Within r²SCAN, LuFe₆Ga₆ [Immm, no. 71] is found to have a magnetization M of 1.00 μB/atom. Within r2SCAN+rVV10, Au₂(O₂)F₆ [Ibam, no. 72] is found to have a calculated band gap of 0.93 eV. Within r²SCAN, LiMn₂GaGe₂ [P4mm, no. 99] is found to have a shear modulus G of 32 GPa and an elastic modulus (E) of 82 GPa. Within PBEsol, L10 MnRh [P4/mmm, no. 123] is found to have a shear modulus G of 147 GPa and an elastic modulus (E) of 361 GPa. The (102) facet of IrB (iridium monoboride) [I4₁md, no. 109] was studied in r²SCAN, where its surface formation energy equals 1.83 J/m². KV₂I₆ [C2/m, no. 12] was studied in r2SCAN+U+rVV10 (remark: the magnetic order is undecided), where its magnetization M equals 0.56 μB/atom. monazite-type calcium selenate was studied in HSE06, where its calculated direct band gap equals 4.48 eV and its calculated fundamental gap including spin–orbit effects equals 4.48 eV. Co₂VO₅ [C2/c, no. 15] was studied in HSE06, where its HSE06 mean altermagnetic band splitting equals 0.090 eV.